First-principles data

[r2SCAN meta-GGA] Y4Al2O in I4/mmm (remark: doubtful: the average over energy may be far from the value at the Fermi level itself, and can even change the other way): density of states N(E) averaged over approximately EF ± 0.2 eV = 0.414 states/eV per atom
[PBEsol+SOC] BaMnSnSb in Cmcm: magnitude of the largest atomic orbital magnetic moment = 0.038 Bohr magnetons
[PET-OMAD-S (machine-learned potential)] Sr2MgAlIn2 in Cm (remark: without LO-TO splitting): highest-frequency Γ mode without LO–TO splitting = 235 cm⁻¹
[r2SCAN meta-GGA] ScAl2CNO in R-3m, -3% uniaxial strain along [11-20]: ΔE vs. the undeformed cell = 11.19 meV per atom, uniaxial stress (+ tensile, − compressive) = -10.43 GPa